{"compound": "PhNH2 on bare GaAs(110)", "system": "coverage 0.74 per nm², intact", "method": "r²SCAN+rVV10", "adsorbate deformation energy [eV]": 0.06}